Hf3GeO8 (I-42m, No. 121) / r2SCAN / maximum polar-mode LO frequency ωLO: 795 cm⁻¹
CaMg(TeO3)2 (C2/c, No. 15) / r2SCAN / maximum polar-mode LO frequency ωLO: 863 cm⁻¹
CuZn2(AsO4)2 (P-1, No. 2) / r2SCAN and HSE06 / maximum polar-mode LO frequency ωLO: 918 cm⁻¹
Nb2Si2O8(SO4) (Cc, No. 9) / r2SCAN / maximum polar-mode LO frequency ωLO: 1268 cm⁻¹
SrAl2Si2O8 (P-3c1) / r2SCAN / maximum polar-mode LO frequency ωLO: 1270 cm⁻¹
CaFe2O4 (Pnma) / r2SCAN+U and HSE06 / maximum polar-mode LO frequency ωLO: 663 cm⁻¹
B1 PbSe / r2SCAN and r2SCAN+rVV10 / maximum polar-mode LO frequency ωLO: 148 cm⁻¹ [observed: zone-centre LO phonon = 133 cm⁻¹ (NaCl type, 300 K)]
CoW(PO4)2 (P2_1/m, No. 11) / r2SCAN+U and HSE06 / maximum polar-mode LO frequency ωLO: 1285 cm⁻¹
NiGa2Se4 (P-3m1, No. 164) / r2SCAN+rVV10 and PBEsol+U / maximum polar-mode LO frequency ωLO: 312 cm⁻¹
Ca2Ga2SiO6(OH)2 (I-42m) / r2SCAN / maximum polar-mode LO frequency ωLO: 3829 cm⁻¹
Cu2ZnSiTe2Se2 (C2, No. 5) / r2SCAN / maximum polar-mode LO frequency ωLO: 388 cm⁻¹
Lu6WO12 (R-3) / r2SCAN / maximum polar-mode LO frequency ωLO: 696 cm⁻¹